Calculated properties

Task: estimate the r2SCAN+U result for BiMnO(BO3) [Pnma].
Answer: weak ferromagnetic magnetization μ_0M 0 mT